DFT results

Crystal & Space group & Functional & Remark & Result \\
\hline
Mg₃Al₂ & No. 65 & DFT (r2SCAN) & - & mean atoms-in-molecules (AIM) charge on Mg 1.04 e; mean atoms-in-molecules (AIM) charge on Al -1.56 e \\
Ca₂Ni₁₂Si₇ & No. 174 & DFT (r2SCAN) & - & bulk modulus B 162 GPa \\
Yb₂GaPO₆ & No. 87 & DFT (r2SCAN) & - & Yb 5d orbital occupancy per atom 0.8; barycentre of the filled part of the Yb 5d band referenced to the Fermi energy -7.02 eV; Yb 4f orbital occupancy per atom 13.8; barycentre of the filled part of the Yb 4f band referenced to the Fermi energy -0.28 eV; Ga 4s orbital occupancy per atom 0.5; barycentre of the filled part of the Ga 4s band referenced to the Fermi energy -9.28 eV \\
La₃ZnGa₃Ge₂ & No. 189 & DFT (r2SCAN) & - & reflectivity (450 nm) 59 %; reflectivity (550 nm) 63 %; reflectivity (633 nm) 57 %; reflectivity (650 nm) 56 % \\
Au₄Al & No. 65 & DFT (r2SCAN) & metallic, and in good metals electrons carry most of the heat & Pugh ratio (K/G) 7.90; longitudinal sound velocity 3.16 km s⁻¹; shear wave velocity 1.04 km s⁻¹; mean sound velocity vm 1.18 km s⁻¹; Debye temp. 134 K; κ_min 0.42 W/(m K) \\
Pt₉ZnGa₂ & No. 123 & DFT (r2SCAN) & - & N(EF) 0.74 per eV per atom \\
VFe₂Pt & No. 123 & DFT (r2SCAN) & - & heat of formation -0.3 eV/atom \\
La2Rh4CuSn3 & P-4m2 & DFT (r2SCAN) & - & closest Rh–Sn contact distance 2.60 Å; closest Rh–Cu contact distance 2.62 Å; closest La–Rh contact distance 3.31 Å \\